Calculated properties

polar orthorhombic (Pca21) Hf0.5Zr0.5O2 with Lu on 6.25% of the cation sites and compensating vacancies on 1.56% of the O sites, stress-free, one quasi-random Hf15Zr15Lu2O63 cell by r2SCAN+rVV10 => effective coordination number (ECN) of O 3.4, average first-shell bond length of O 2.139 Å
Al_i in amorphous Sc<sub>2</sub>O<sub>3</sub>, E<sub>F</sub> = (E<sub>VBM</sub> + E<sub>CBM</sub>)/2 by PBEsol on r2SCAN geometries (remark: not checked against measurements; a learned potential made the glass) => q of the most stable charge state 3 e
an isolated pair of neutral Br and In atoms, lowest electronic state found, relative to the separate atoms by scalar-relativistic MP2 (remark: not checked against measurements) => interaction energy at a separation of 0.45 Å 3475.6 eV, interaction energy at a separation of 0.5 Å 2503.5 eV, interaction energy at a separation of 0.6 Å 1411.9 eV, interaction energy at a separation of 0.7 Å 852.0 eV, interaction energy at a separation of 0.8 Å 522.1 eV, interaction energy at a separation of 0.9 Å 318.4 eV
the Σ85 (920)[001] symmetric tilt grain boundary in fcc Rh by DFT (r2SCAN) (remark: not checked against measurements) => work of separation relative to the crystal's relaxed free surfaces 3.92 J m-2, work of separation of the perfect crystal along the grain boundary planes 5.57 J m-2
amorphous gallium-zinc oxide (5:1 Ga:Zn), Zn atom (bonded to 4 O; 2.94 Å from the defect) at an O vacancy holding one H (charge +1; as H on metal; the missing O was bonded to 3 Ga; nearest metals Ga at 2.0 Å, Ga at 2.4 Å, Ga at 2.5 Å, Ga at 3.1 Å and Zn at 3.5 Å) by LAK on r2SCAN geometries (remark: such values missed their lab check; a learned potential made the glass) => ⁶⁷Zn quadrupole coupling constant (C_Q) -24.7 MHz
gaseous Hf(MeCp)2Me(OMe) by PBE0-D3(BJ) => closest Hf-C separation between the central atom and its ligands 2.260 Å, maximum Hf-C distance between the central atom and its ligands 2.554 Å, r(Hf-O) between the central atom and the ligand 1.934 Å, IAO charge on the central Hf 1.33 e, net atomic charge of the central hafnium atom by Bader partitioning 2.29 e
dissociation of an isolated NFCl<sub>2</sub> molecule into NFCl and Cl⁻ upon capture of a free electron by r2SCAN-D4//ωB97X-D3(BJ) (remark: not checked against measurements) => reaction threshold energy from thermochemistry at 0 K -2.17 eV
the reaction SiH2Cl2* → SiHCl2* + H* on Ni/Si-terminated NiSi(111) precovered with 2.6 Si per nm², 1.16 nm² cell by optB88-vdW//rev-vdW-DF2 (remark: the same calculation in rev-vdW-DF2 missed its lab check on clean surfaces' barriers) => E<sub>a</sub> from the adsorbed reactant 0.40 eV, reverse activation energy relative to the separately adsorbed products 1.06 eV, E<sub>TS</sub> relative to the gas-phase reactant -0.09 eV
the reaction Al(CH2CHCH2)(CH3)2* → Al(CH2CHCH2)(CH3)* + CH3* on Al/Ir-terminated IrAl(110) by r2SCAN+rVV10//rev-vdW-DF2 (remark: the same calculation in rev-vdW-DF2 missed its lab check; close to its periodic image, so may depend on the cell's size) => E<sub>a</sub> from the adsorbed reactant 0.29 eV, E<sub>TS</sub> relative to the gas-phase reactant -2.94 eV
bare Ru(0001) surface, reaction Hf(NMe2)4 → Hf(NMe2)3* + NMe2* (Hf(NMe2)4 = tetrakis(dimethylamido)hafnium) at a full inhibitor layer of acetic acid (bound by AcOH → C2H3O2* + ½ H2; 7.6 per nm²), 1.57 nm² periodic slab, gas held at 10 Pa by transition-state theory on optB88-vdW//r2SCAN+rVV10 (remark: not checked against measurements; from a constrained structure, not a true saddle; the inhibitors move aside, over an unknown barrier; with estimated vibrations) => log10(k/s⁻¹) from the adsorbed state at 250 °C -42.8
polar-face SiO<sub>2</sub>/4H-SiC interface model 4, added Cl atom (bonded to 1 C at 1.79 Å; 0.9 Å into the amorphous SiO2 from the interface at the Si face (0001) of 4H-SiC) at a C dangling bond (backed by three C, a C on a Si site of the top layer) with added Cl (charge 0; at the interface at the Si face (0001) of 4H-SiC) in a stack by r2SCAN ΔSCF on HSE06 geometries (remark: atoms' shifts narrowly missed their lab check; one small model of the interface) => Cl 2p3/2 CEBE (zero at E<sub>V</sub> of 4H-SiC, scale calibrated to one measured line) 197.64 eV
the gas-phase ion-pair formation e⁻ + Ta(NtBu)(NEt2)2 → Ta(NEt2)2⁺ (rearranged) + NtBu⁻ + e⁻ by ωB97M-V//ωB97X-D3(BJ) (remark: not checked against measurements; a ground state's spin is unsure; spin-contaminated) => reaction threshold energy from thermochemistry at 0 K 11.09 eV
ScAl<sub>3</sub> [#221], interstitial B diffusion by r2SCAN+rVV10 + harmonic transition-state theory on rescaled r2SCAN geometries and vibrations (remark: not checked against measurements) => log10 of the diffusion coefficient in m²/s at 100 °C -28.8, log10 of the diffusion coefficient in m²/s at 400 °C -18.6, log10 of the diffusion coefficient in m²/s at 800 °C -13.9, diffusion activation energy Q (from the slope of the Arrhenius plot at 400 °C) 1.69 eV, log10 of the diffusion pre-exponential factor D<sub>0</sub> (m²/s) at 400 °C -5.9
amorphous HfO<sub>2</sub> film surface with an areal OH density of 6.7/nm², reaction Hf(NMe2)4 → HfC8H24N4(H)* (in which the surface's O-H bond parts, with what it took from the surface in brackets; Hf(NMe2)4 = tetrakis(dimethylamido)hafnium) at a full inhibitor layer of pyrrole (bound by pyrrole + OH* → C4H4N* + H2O; 3.3 per nm²), 1.19 nm² periodic slab model by r2SCAN+rVV10 (remark: not checked against measurements; from a constrained structure, not a true saddle; one patch of a glass that a learned potential made; the top may be a constrained point on the way into the layer) => E<sub>TS</sub> − E(separated reactants) -0.65 eV, change in transition-state energy due to the inhibitor (inhibited − uninhibited, most favorable site on each) 1.80 eV
amorphous indium gallium zinc oxide with an atomic ratio of In:Ga:Zn = 4:1:1, Ga atom (neighbours O at 1.89, 1.93, 1.94 and 2.05 Å; H at 1.63 Å; nearest metal Zn at 3.18 Å; 1.63 Å from the defect) at an O vacancy holding one H (charge -1; as H on metal; the missing O was bonded to 2 In and 2 Ga; nearest metals Ga at 1.8 Å, Ga at 2.2 Å, In at 2.3 Å, In at 2.3 Å and Ga at 3.4 Å) by DFT (r2SCAN) (remark: such values missed their lab check; a learned potential made the glass; the structure isn't a minimum in HSE06; it may ionize in a larger cell; metals trap two of the electrons, and in HSE06 such forms are almost never as stable as charge +1) => quadrupole interaction constant C_Q of the ⁷¹Ga nucleus 8.5 MHz, EFG tensor asymmetry 0.57
P-doped silica glass (PSG, atomic P/Si = 1/8, Si<sub>32</sub>P<sub>4</sub>O<sub>74</sub> supercell), reaction Si-O + HBr → Si-Br + H-O of one molecule with one Si-O bond, for one 1.63 Å Si–O bond chosen for its low-energy transition state, attacked Si coordinated by 4 O, leaving O by 2 Si, Si–O–Si angle 127° by transition-state theory on r2SCAN+rVV10 (remark: not checked against measurements; the glass is a bond-switching model; rough, as the saddle's unstable mode wasn't resolved; no tunnelling or back reaction) => pre-exponential factor including the ZPE term at 900 °C (log10 of the value in s⁻¹) 11.7